With r2SCAN+rVV10//rev-vdW-DF2, we obtain for the reaction Cu(hfac)2* → Cu(hfac)* + hfac* on Al-terminated θ-CuAl2(001) precovered with 1.6 CH3CH(CH2)CH3 per nm² (1.83 nm² cell, hfac: hexafluoroacetylacetonate) (remark: the same calculation in rev-vdW-DF2 missed its lab check on clean surfaces' barriers; the surface itself rearranges; an adsorbed state may be short-lived; it may split as it lands; the layer has a lower arrangement that the search missed; the saddle has no imaginary mode on a rigid slab) an Ea from the adsorbed reactant of 0.07 eV.